DFT-r2SCAN gives the Σ5 (310)[001] symmetric tilt GB in CsCl-type RuAl with Si on Ru sites (solute concentration per unit boundary area: 1.18 nm⁻²) a shortest Si-Ru distance of 2.30 Å, a shortest Si-Al distance of 2.44 Å, a Bader charge of the Si solute of 0.19 e and an expansion normal to the boundary, relative to the clean one of 0.05 Å.